First-principles data

crystal & symmetry & case & functional & remark & surface energy σ [J m-2] \\
\hline
CsCl-type MgLa(110) surface & - & 8.4 Å film & MACE-MPA-0 (machine-learned potential) & - & 0.7 \\
MnP-type PtSi(100) surface & - & 13.9 Å film & LDA & doubtful: it includes the strain energy of another functional's geometry & 1.8 \\
Al2NP & R3m & (11-20) surface, 6.9 Å film & r2SCAN & doubtful: it includes the strain energy of another functional's geometry & 0.6 \\
hexagonal close-packed Ru(0001) surface & - & 10.7 Å film & WC & doubtful: it includes the strain energy of another functional's geometry & 3.0 \\
TiGeSi(110) surface & #22 & 4.3 Å film & PBE & - & 1.6 \\
galena (PbS) & Fm-3m & (001) surface, 9.0 Å film & PBE & - & 0.2 \\
SrCu2As2 & I4/mmm & (100) surface, 6.2 Å film & r2SCAN & - & 0.9 \\
NiCu(001) surface & #12 & 4.2 Å film & EAM (force field) & - & 2.8 \\
YFeNiSi$_{2}$(100) surface & #119 & 3.8 Å film & PBEsol & doubtful & 2.2 \\
LaYO$_{3}$(11$\bar{2}$0) surface & #156 & 3.8 Å film & rev-vdW-DF2 & - & 1.2 \\
ScInGa$_{2}$O$_{6}$(10$\bar{1}$0) surface & #164 & 5.7 Å film & SevenNet-l3i5 (machine-learned potential) & - & 0.8 \\
nisbite (NiSb$_{2}$) & - & (010) slab, 12.7 Å film & PBE & - & 0.8 \\
InGa$_{3}$Sb$_{4}$(11$\bar{2}$0) surface & #160 & 6.7 Å film & PBE & - & 0.4 \\
Ga3AsSb2 & I-4m2 & (100) surface, 6.3 Å film & PBEsol & - & 0.6 \\
PbCdSSe & R3m & (11-20) surface, 6.1 Å film & optB86b-vdW & doubtful: it includes the strain energy of another functional's geometry & 0.5 \\
Na3AlGeSe & Ima2 & (010) surface, 13.8 Å film & PBEsol+D3(BJ) & doubtful: it includes the strain energy of another functional's geometry & 0.5 \\
Ta$_{2}$TiC$_{3}$(100) surface & #12 & 19.8 Å film & optB88-vdW & doubtful: it includes the strain energy of another functional's geometry & 2.0 \\
SrPtIn$_{2}$(001) surface & #63 & 12.0 Å film & PET-OMat-S (machine-learned potential) & - & 0.7 \\
Co$_{2}$Ag$_{2}$Al$_{3}$(010) surface & #8 & 4.3 Å film & PBE & - & 1.6 \\
In$_{4}$AlP$_{5}$(11$\bar{2}$0) surface & #160 & 6.1 Å film & LDA & doubtful: it includes the strain energy of another functional's geometry & 0.9 \\
Cd$_{4}$ZnS$_{2}$Se$_{3}$(100) surface & #44 & 8.3 Å film & optB88-vdW & doubtful: it includes the strain energy of another functional's geometry & 0.5 \\
KHS & P21/m & (010) surface, 12.2 Å film & PBE & doubtful: it includes the strain energy of another functional's geometry & 0.2 \\
YSc$_{2}$AlN$_{4}$(11$\bar{2}$0) surface & #160 & 7.9 Å film & LDA & - & 2.7 \\
C40 NbGe$_{2}$(0001) surface & - & 4.5 Å film & PBE & - & 1.6 \\
KNiS$_{2}$(001) surface & #15 & 10.2 Å film & AM05 & - & 0.6 \\
PdCo$_{2}$(10$\bar{1}$0) surface & #164 & 6.8 Å film & MEAM (force field) & - & 2.0 \\
ZrSiSe(001) surface & #129 & 16.7 Å film & PBEsol & - & 0.3 \\
AlZr(11$\bar{2}$0) surface & #187 & 7.7 Å film & optB86b-vdW & doubtful: it includes the strain energy of another functional's geometry & 1.5 \\
WMoGeSi$_{3}$(010) surface & #38 & 9.2 Å film & SevenNet-0 (machine-learned potential) & - & 1.0 \\
NaNO2 & Imm2 & (010) surface, 13.6 Å film & LAK & doubtful: it includes the strain energy of another functional's geometry & 0.5 \\
rock-salt LiCl & Fm-3m & (110) surface, 9.0 Å film & WC & doubtful: it includes the strain energy of another functional's geometry & 0.4 \\
SrCdZnAs$_{2}$(11$\bar{2}$0) surface & #156 & 8.6 Å film & PET-OMAD-S (machine-learned potential) & - & 0.6 \\